interstitial Hf near the monoclinic HfO₂(001)/amorphous SiO₂ interface, 1.1 Å into the amorphous SiO2 from interface 2, bonded to 5 O at charge +4, bonded to 6 O at charge -2 | TASK (remark: one site in one model; a metastable level in HSE06; includes a wider rearrangement of the stack; the defect moves or rebonds away from this site; the same calculation in HSE06 missed its lab check) | trap energy above the monoclinic HfO₂ valence band, +3/+2 transition 2.48 eV | trap energy above the monoclinic HfO₂ valence band, +2/+1 transition 4.13 eV | trap energy above the monoclinic HfO₂ valence band, +1/0 transition 3.38 eV | trap energy above the monoclinic HfO₂ valence band, -1/-2 transition 5.13 eV